DFT results

Task: estimate the transition-state theory on HSE06-D3(BJ)//r²SCAN+rVV10 (no better than guessing on published processes) result for the initial uptake of HfCl4 after the inhibitor butanethiol (100 Pa; a layer with a one-molecule gap in each cell wherever it stays) on wurtzite CoO(0001) with 5.7 bridging OH per nm² (a model of cobalt's native oxide) versus amorphous SiO2 with 4.1 OH per nm² (10 Pa precursor partial pressure) (remark: r2SCAN+rVV10 missed its lab check on sticking probabilities; first steps on ideal surfaces, not a film's selectivity; one patch of a glass that a learned potential made; the slab has a lower form; this approach missed its lab check on selectivity; uptake on oxidised Co is rough).
Answer: decades of uptake selectivity, oxidised Co over SiO2, at 250 °C -6.6 and decades of uptake selectivity, oxidised Co over SiO2, at 350 °C -6.2